{"formula": "amorphous In-Zn oxide (In:Zn = 1:2)", "case": "Zn atom (bonded to 4 O; 2.33 Å from the defect) at an O vacancy with one H 2.6 Å away (charge -1; as H on metal; the missing O was bonded to 2 In and 1 Zn; the metals nearest to the vacant site are Zn at 1.7 Å, In at 1.7 Å, In at 1.9 Å, In at 3.2 Å and Zn at 3.7 Å)", "xc": "LAK on r2SCAN geometries", "remark": "such values missed their lab check; a learned potential made the glass; metals trap two of the electrons, and in HSE06 such forms are almost never as stable as charge +1", "C_Q (e²qQ/h) of ⁶⁷Zn [MHz]": -16.2}
{"formula": "In-Ga-Zn oxide (amorphous, 5:1:6 metal atomic ratio)", "case": "Zn atom (neighbours O at 1.97, 1.97, 1.98 and 2.01 Å; nearest metal Zn at 2.84 Å; 2.41 Å from the defect) at interstitial H (charge +1; as a hydroxyl; nearest metals Zn at 2.4 Å, In at 2.5 Å, In at 2.6 Å, In at 2.7 Å and In at 3.0 Å)", "xc": "HSE06 on r2SCAN geometries", "remark": "such values missed their lab check; a learned potential made the glass; the structure isn't a minimum in HSE06", "C_Q (e²qQ/h) of ⁶⁷Zn [MHz]": 31.0, "EFG tensor asymmetry": 0.24}
{"formula": "In-Ga-Zn oxide (amorphous, 1:3:6 metal atomic ratio)", "case": "Zn atom (bonded to 4 O; 3.73 Å from the defect) at an O vacancy holding one H (charge -1; as H on metal; the missing O was bonded to 1 Ga and 3 Zn; nearest metals Zn at 1.5 Å, Ga at 1.7 Å, Zn at 2.0 Å, Zn at 2.3 Å and Ga at 3.4 Å)", "xc": "LAK on r2SCAN geometries", "remark": "such values missed their lab check; a learned potential made the glass; metals trap two of the electrons, and in HSE06 such forms are almost never as stable as charge +1", "C_Q (e²qQ/h) of ⁶⁷Zn [MHz]": 26.1}
{"formula": "amorphous gallium zinc oxide with an atomic Ga:Zn ratio of 1:2", "case": "Zn atom (bonded to 4 O at 1.88 to 2.10 Å) (the higher in coupling of 2 such), pristine, quenched model 7", "xc": "HSE06 on r2SCAN geometries", "remark": "such values missed their lab check; a learned potential made the glass", "C_Q (e²qQ/h) of ⁶⁷Zn [MHz]": 32.1}
{"formula": "amorphous In-Ga-Zn oxide (In:Ga:Zn = 1:1:4)", "case": "Zn atom (bonded to 4 O; 2.09 Å from the defect) at an O vacancy (charge +2; the missing O was bonded to 1 Ga and 2 Zn; nearest metals Zn at 2.1 Å, Zn at 2.3 Å, Ga at 2.9 Å, Zn at 3.1 Å and Zn at 3.2 Å)", "xc": "HSE06 on r2SCAN geometries", "remark": "such values missed their lab check; a learned potential made the glass", "C_Q (e²qQ/h) of ⁶⁷Zn [MHz]": 29.4}
{"formula": "amorphous gallium zinc oxide with an atomic Ga:Zn ratio of 2:1", "case": "Zn atom (bonded to 4 O; 3.95 Å from the defect) at interstitial H (charge -1; as H on metal; nearest metals Ga at 1.6 Å, Zn at 1.8 Å, Ga at 2.9 Å, Ga at 3.2 Å and Zn at 3.2 Å)", "xc": "LAK on r2SCAN geometries", "remark": "such values missed their lab check; a learned potential made the glass; usually not the lowest form at this charge", "C_Q (e²qQ/h) of ⁶⁷Zn [MHz]": -25.1}
{"formula": "In-Ga-Zn oxide (amorphous, 2:1:3 metal atomic ratio)", "case": "Zn atom (bonded to 4 O at 1.93 to 2.05 Å), pristine, quenched model 5", "xc": "HSE06 on r2SCAN geometries", "remark": "such values missed their lab check; a learned potential made the glass", "C_Q (e²qQ/h) of ⁶⁷Zn [MHz]": 21.1}
{"formula": "amorphous indium zinc oxide with an atomic In:Zn ratio of 1:5", "case": "Zn atom (bonded to 4 O; 2.88 Å from the defect) at an O vacancy (charge +2; the missing O was bonded to 4 Zn; nearest metals Zn at 1.9 Å, Zn at 2.0 Å, Zn at 2.1 Å, Zn at 2.9 Å and Zn at 3.3 Å)", "xc": "HSE06 on r2SCAN geometries", "remark": "such values missed their lab check; a learned potential made the glass", "C_Q (e²qQ/h) of ⁶⁷Zn [MHz]": 17.1}
{"formula": "amorphous indium zinc oxide with an atomic In:Zn ratio of 1:3", "case": "Zn atom (bonded to 4 O; 3.77 Å from the defect) at an O vacancy with one H 3.0 Å away (charge -1; as H on metal; the missing O was bonded to 1 In and 3 Zn; the metals nearest to the vacant site are Zn at 1.4 Å, Zn at 1.5 Å, In at 2.1 Å, Zn at 2.5 Å and Zn at 3.2 Å)", "xc": "LAK on r2SCAN geometries", "remark": "such values missed their lab check; a learned potential made the glass; it may ionize in a larger cell; metals trap two of the electrons, and in HSE06 such forms are almost never as stable as charge +1", "C_Q (e²qQ/h) of ⁶⁷Zn [MHz]": 18.8}
{"formula": "In-Ga-Zn oxide (amorphous, 2:1:2 metal atomic ratio)", "case": "Zn atom (bonded to 4 O; 3.79 Å from the defect) at two interstitial H from a split H2 (charge 0; as one H on metal and a hydroxyl; the metals nearest to either H are In at 1.9 Å, Zn at 2.4 Å, Zn at 2.4 Å, Zn at 2.5 Å and Zn at 2.5 Å)", "xc": "HSE06 on r2SCAN geometries", "remark": "such values missed their lab check; a learned potential made the glass; the sign means little, as η is near 1", "C_Q (e²qQ/h) of ⁶⁷Zn [MHz]": -10.0}
{"formula": "amorphous In-Ga-Zn oxide (In:Ga:Zn = 3:1:1)", "case": "Zn atom (neighbours O at 1.90, 1.92 and 2.04 Å; H at 1.76 Å; nearest metal In at 3.03 Å; 1.71 Å from the defect) at an O vacancy holding one H (charge +1; as H on metal; the missing O was bonded to 2 In and 2 Zn; nearest metals Zn at 1.7 Å, Zn at 1.8 Å, In at 2.5 Å, In at 2.7 Å and Zn at 3.6 Å)", "xc": "HSE06 on r2SCAN geometries", "remark": "such values missed their lab check; a learned potential made the glass", "C_Q (e²qQ/h) of ⁶⁷Zn [MHz]": -23.4, "EFG tensor asymmetry": 0.77}
{"formula": "amorphous indium zinc oxide with an atomic In:Zn ratio of 1:1", "case": "Zn atom (bonded to 4 O; 3.51 Å from the defect) at interstitial H (charge -1; as a hydroxyl; nearest metals Zn at 2.4 Å, Zn at 2.5 Å, Zn at 2.8 Å, Zn at 2.8 Å and Zn at 2.8 Å)", "xc": "LAK on r2SCAN geometries", "remark": "such values missed their lab check; a learned potential made the glass; it may ionize in a larger cell; metals trap two of the electrons, and in HSE06 such forms are almost never as stable as charge +1", "C_Q (e²qQ/h) of ⁶⁷Zn [MHz]": 26.5}
{"formula": "amorphous gallium zinc oxide with an atomic Ga:Zn ratio of 1:1", "case": "Zn atom (bonded to 4 O; 3.66 Å from the defect) at an O vacancy holding two H (charge +2; as one H on metal and a hydroxyl; the missing O was bonded to 1 Ga and 2 Zn; nearest metals Ga at 1.7 Å, Zn at 2.1 Å, Zn at 2.1 Å, Zn at 2.9 Å and Zn at 3.8 Å)", "xc": "HSE06 on r2SCAN geometries", "remark": "such values missed their lab check; a learned potential made the glass", "C_Q (e²qQ/h) of ⁶⁷Zn [MHz]": 23.6}
{"formula": "amorphous Ga-Zn oxide (Ga:Zn = 1:5)", "case": "Zn atom (neighbours O at 1.94, 1.95 and 1.98 Å; H at 1.64 Å; nearest metal Zn at 2.59 Å; 1.64 Å from the defect) at interstitial H (charge -1; as H on metal; nearest metals Zn at 1.6 Å, Zn at 1.7 Å, Zn at 2.4 Å, Zn at 2.4 Å and Zn at 3.0 Å)", "xc": "LAK on r2SCAN geometries", "remark": "such values missed their lab check; a learned potential made the glass; usually not the lowest form at this charge", "C_Q (e²qQ/h) of ⁶⁷Zn [MHz]": 15.1, "EFG tensor asymmetry": 0.18}
{"formula": "InGaZnO₄ (amorphous, quench rate = 3 K/ps)", "case": "Zn atom (bonded to 4 O at 1.92 to 2.07 Å), pristine, quenched model 6", "xc": "r2SCAN meta-GGA", "remark": "such values missed their lab check; a learned potential made the glass", "C_Q (e²qQ/h) of ⁶⁷Zn [MHz]": 21.8, "EFG tensor asymmetry": 0.54}
{"formula": "amorphous gallium zinc oxide with an atomic Ga:Zn ratio of 5:1", "case": "Zn atom (bonded to 5 O; to 4 O without the defect; 2.67 Å from the defect) at interstitial H (charge -1; as a hydroxyl; nearest metals Ga at 2.3 Å, Ga at 2.5 Å, Ga at 2.6 Å, Zn at 2.7 Å and Ga at 2.9 Å)", "xc": "HSE06 on r2SCAN geometries", "remark": "such values missed their lab check; a learned potential made the glass; metals trap two of the electrons", "C_Q (e²qQ/h) of ⁶⁷Zn [MHz]": 21.4}
{"formula": "In-Ga-Zn oxide (amorphous, 1:3:2 metal atomic ratio)", "case": "Zn atom (bonded to 5 O; 2.82 Å from the defect) at an O vacancy holding one H (charge -1; as H on metal; the missing O was bonded to 2 Ga and 1 Zn; nearest metals Ga at 1.5 Å, Ga at 1.6 Å, Zn at 2.0 Å, Ga at 3.5 Å and Zn at 3.5 Å)", "xc": "LAK on r2SCAN geometries", "remark": "such values missed their lab check; a learned potential made the glass; metals trap two of the electrons, and in HSE06 such forms are almost never as stable as charge +1", "C_Q (e²qQ/h) of ⁶⁷Zn [MHz]": -24.9}